Crystal	Symmetry	Method	La 5d PDOS per atom integrated over occupied states	La 5d-band center vs. E_F (occupied states) [eV]	La 4f PDOS per atom integrated over occupied states	La 4f-band center vs. E_F (occupied states) [eV]	Rh 4d PDOS per atom integrated over occupied states	Rh 4d-band center vs. E_F (occupied states) [eV]
La2Rh3CuP4	P-4m2, No. 115	r²SCAN	2.3	-3.11	0.2	-2.05	8.3	-3.15